Simulation summary

monoclinic Y₆As₂SbBi₃ [C2/m], at 1 GPa
functional: vdW-DF2
density of states N(E) averaged over approximately EF ± 0.4 eV: 0.158 states/eV per atom

monoclinic tin mercury selenide (Sn₅HgSe₆) [C2/m]
functional: r2SCAN-L
density of states N(E) averaged over approximately EF ± 0.4 eV: 0.280 states/eV per atom

triclinic zirconium nickel silicide (Zr₂NiSi) [P1̄]
functional: GGA-PBEsol
density of states N(E) averaged over approximately EF ± 0.4 eV: 0.885 states/eV per atom
total energy with respect to the Pmma-ordered phase: -26.01 meV per atom

BaCaIn2Bi4 [Imma]
functional: BEEF-vdW
remark: doubtful
density of states N(E) averaged over approximately EF ± 0.4 eV: 0.411 states/eV per atom

Cu2HgPbS3Se [Cc]
functional: HSE
density of states N(E) averaged over approximately EF ± 0.4 eV: 0.162 states/eV per atom

rhombohedral Ga₆AlN₃As₄ [R3m], on the lattice of In6AlN3As4
functional: r²SCAN
density of states N(E) averaged over approximately EF ± 0.4 eV: 0.353 states/eV per atom

tetragonal Re₃Pb intermetallic [P4mm]
functional: DFT-LDA
density of states N(E) averaged over approximately EF ± 0.4 eV: 0.796 states/eV per atom

monoclinic SnCd₅S₂Se₄ [C2/m], on the lattice of SnGe5S2Se4
functional: DFT-LDA
density of states N(E) averaged over approximately EF ± 0.4 eV: 0.098 states/eV per atom